We ran DFT (r2SCAN) on a Zn atom (bonded to 5 O; 3.69 Å from the defect) at an O vacancy holding two H (charge +2; as one H on metal and a hydroxyl; the missing O was bonded to 3 In and 1 Ga; nearest metals In at 2.1 Å, In at 2.2 Å, Ga at 2.3 Å, In at 2.4 Å and Ga at 3.4 Å) in amorphous-phase InGaZnO₄ (remark: such values missed their lab check; a learned potential made the glass) and found that its ⁶⁷Zn C_Q is -22.6 MHz and its electric-field-gradient (EFG) asymmetry η is 0.67.